Simulation summary

* alpha-quartz SiO2, C_Si–F_O complex, net spin 0 μB at charge +1 and 1 μB at charge 0, in a metastable form at charge +1: DD-r²SCAN (remark: it has rearranged away from the named sites; such values missed their lab check) photoluminescence linewidth at 0 K for recombination of a conduction-band electron with the defect in charge state +1 0.62 eV, full width at half maximum of the emission band at 0 K for hole capture at charge 0 1.00 eV